First-principles data

With r2SCAN+U, we obtain for Mn<sub>2</sub>CrO<sub>5</sub> (P2/c, no. 13) a hole effective mass at 2° from [10−1] of 3.0 m_0, a hole effective mass at 22° from [101] of 4.1 m_0 and a hole effective mass along the b axis of 8.1 m_0.
With r2SCAN+rVV10, we obtain for K<sub>2</sub>Au<sub>2</sub>ThTe<sub>4</sub> (C2/m, no. 12) a hole effective mass along the b axis of 0.17 m_0, a hole effective mass at 4 degrees from the crystallographic a direction of 1.2 m_0 and a hole effective mass at 4° from the normal to the ab plane of 14 m_0.
Calculations on Ra<sub>2</sub>LaTaO<sub>6</sub> (C2/m, no. 12) with r2SCAN yield a valence-band hole effective mass at an angle of 7° to the reciprocal axis a* of 2.7 m_0, a hole effective mass m<sub>h</sub>* at 7° from [001] of 3.5 m_0 and a hole effective mass along the b axis of 4.1 m_0.
Calculations on Na<sub>3</sub>ReO<sub>5</sub> (P3<sub>1</sub>21, no. 152) with r2SCAN yield a c-axis hole mass m<sub>h</sub>,c of 9.8 m_0.
Calculations on TlPbAlF<sub>6</sub> (Imma, no. 74) with r2SCAN yield a hole effective mass along the b axis of 1.4 m_0, an effective hole mass parallel to a of 11 m_0 and a c-axis hole mass m<sub>h</sub>,c of 12 m_0.
With r2SCAN, we obtain for Zn<sub>2</sub>(TeO<sub>3</sub>)F<sub>2</sub> (Pnma, no. 62) a hole effective mass along the b axis of 2.7 m_0, an effective hole mass parallel to a of 3.3 m_0 and a c-axis hole mass m<sub>h</sub>,c of 24 m_0.
With r2SCAN+rVV10, we obtain for Cs<sub>2</sub>GeBr<sub>2</sub>Cl<sub>4</sub> (I4/mmm, no. 139) a hole effective mass in the ab plane of 2.6 m_0 and a c-axis hole mass m<sub>h</sub>,c of 1.2 m_0.
Calculations on MgIrTlH<sub>6</sub> (P312, no. 149) with r2SCAN yield a hole effective mass in the ab plane of 1.6 m_0 and a c-axis hole mass m<sub>h</sub>,c of 0.28 m_0.
Calculations on C<sub>9</sub>H<sub>14</sub>N<sub>4</sub>NiS<sub>4</sub> (P-1, no. 2) with r2SCAN+rVV10 yield an effective hole mass parallel to a of 2.7 m_0 and a hole effective mass at 14° from the normal to the ab plane of 43 m_0.
With r2SCAN+rVV10, we obtain for CsNaLiP (R3m, no. 160) a hole effective mass in the ab plane of 0.87 m_0 and a c-axis hole mass m<sub>h</sub>,c of 20 m_0.
With r2SCAN, we obtain for SrCdBiH (P4/nmm, no. 129) a hole effective mass in the ab plane of 0.44 m_0 and a c-axis hole mass m<sub>h</sub>,c of 2.2 m_0.
Calculations on TlK<sub>2</sub>RbBr<sub>4</sub> (P2/m) with r2SCAN+rVV10 yield a hole effective mass at 13° from the normal to the ab plane of 1.7 m_0, a hole effective mass along the b axis of 5.5 m_0 and a hole effective mass at 13 degrees from the crystallographic a direction of 6.6 m_0.
With r2SCAN+rVV10, we obtain for C<sub>24</sub>H<sub>22</sub>Cl<sub>6</sub>N<sub>6</sub>O<sub>4</sub>Zn (C2, no. 5) a hole effective mass along the b axis of 14 m_0 and a hole effective mass at 14 degrees from the crystallographic a direction of 44 m_0.
With r2SCAN, we obtain for Sm<sub>3</sub>CuSiS<sub>7</sub> (P6<sub>3</sub>, no. 173) a hole effective mass in the ab plane of 1.3 m_0 and a c-axis hole mass m<sub>h</sub>,c of 5.2 m_0.
With r2SCAN+rVV10, we obtain for In<sub>2</sub>AlSbSe<sub>6</sub> (C2/c, no. 15) a hole effective mass at 10° from [10−1] of 0.85 m_0, a hole effective mass along the b axis of 1.6 m_0 and a hole effective mass at 27° from [101] of 2.1 m_0.
With r2SCAN+rVV10, we obtain for GaNbO4 (I-4) a hole effective mass in the ab plane of 5.7 m_0 and a c-axis hole mass m<sub>h</sub>,c of 9.3 m_0.
With r2SCAN, we obtain for Cs2BO2(OH) (Pnma) an effective hole mass parallel to a of 2.1 m_0, a c-axis hole mass m<sub>h</sub>,c of 9.1 m_0 and a hole effective mass along the b axis of 18 m_0.
With r2SCAN, we obtain for CsKGa<sub>2</sub>H<sub>8</sub> (R-3, no. 148) a hole effective mass in the ab plane of 3.3 m_0 and a c-axis hole mass m<sub>h</sub>,c of 5.4 m_0.
With r2SCAN+rVV10, we obtain for Ba<sub>2</sub>OS (Cmc2<sub>1</sub>, no. 36) a c-axis hole mass m<sub>h</sub>,c of 1.9 m_0, an effective hole mass parallel to a of 5.8 m_0 and a hole effective mass along the b axis of 26 m_0.
Calculations on Fe<sub>2</sub>Mo<sub>3</sub>O<sub>8</sub> (Cmc2<sub>1</sub>, no. 36) with r2SCAN+U yield an effective hole mass parallel to a of 12 m_0 and a hole effective mass along the b axis of 15 m_0.
Calculations on Na<sub>3</sub>MnF<sub>6</sub> (sodium hexafluoromanganate(III)) (P2<sub>1</sub>/c, no. 14) with r2SCAN+U yield a hole effective mass at 8° from the normal to the ab plane of 36 m_0 and a hole effective mass along the b axis of 47 m_0.
With r2SCAN+U, we obtain for Na<sub>2</sub>CuCoF<sub>6</sub> (P2<sub>1</sub>/c, no. 14) a hole effective mass along the b axis of 1.5 m_0 and an effective hole mass parallel to a of 1.9 m_0.
With r2SCAN+rVV10, we obtain for CsNa<sub>2</sub>Sb (Pmmn, no. 59) an effective hole mass parallel to a of 0.39 m_0, a hole effective mass along the b axis of 2.1 m_0 and a c-axis hole mass m<sub>h</sub>,c of 37 m_0.
Calculations on Sr3Ga2S6 (C2/c) with r2SCAN yield a hole effective mass m<sub>h</sub>* at 8° from [001] of 0.82 m_0, a hole effective mass along the b axis of 2.1 m_0 and a valence-band hole effective mass at an angle of 8° to the reciprocal axis a* of 3.3 m_0.
Calculations on Cs2(N3)Br (P4/mbm) with r2SCAN+rVV10 yield a hole effective mass in the ab plane of 2.5 m_0.
Calculations on C<sub>6</sub>H<sub>2</sub>O<sub>2</sub>Br<sub>4</sub> (P2<sub>1</sub>/c, no. 14) with r2SCAN+rVV10 yield a hole effective mass along the b axis of 2.2 m_0, a hole effective mass at 2 degrees from the crystallographic a direction of 8.9 m_0 and a hole effective mass at 2° from the normal to the ab plane of 33 m_0.
Calculations on Sm<sub>4</sub>HoN<sub>5</sub> (I4, no. 79) with r2SCAN yield a hole effective mass in the ab plane of 0.54 m_0 and a c-axis hole mass m<sub>h</sub>,c of 0.52 m_0.
With r2SCAN+rVV10, we obtain for Cs<sub>2</sub>Cu<sub>2</sub>ZrS<sub>4</sub> (C222, no. 21) a hole effective mass along the b axis of 3.0 m_0, an effective hole mass parallel to a of 4.8 m_0 and a c-axis hole mass m<sub>h</sub>,c of 6.9 m_0.
Calculations on KNaTiS<sub>3</sub> (Cmcm, no. 63) with r2SCAN+rVV10 yield a c-axis hole mass m<sub>h</sub>,c of 0.50 m_0, a hole effective mass along the b axis of 3.1 m_0 and an effective hole mass parallel to a of 27 m_0.
With r2SCAN, we obtain for Ca2Ti3O8 (C2/m) a hole effective mass m<sub>h</sub>* at 2° from [001] of 2.0 m_0, a hole effective mass along the b axis of 2.7 m_0 and a valence-band hole effective mass at an angle of 2° to the reciprocal axis a* of 2.7 m_0.
With r2SCAN+rVV10, we obtain for Fr<sub>4</sub>PuO<sub>5</sub> (I4, no. 79) a c-axis hole mass m<sub>h</sub>,c of 35 m_0.
With r2SCAN+U, we obtain for Li<sub>3</sub>Cr<sub>2</sub>VO<sub>6</sub> (C2/m, no. 12) a hole effective mass along the b axis of 1.9 m_0 and an effective hole mass parallel to a of 30 m_0.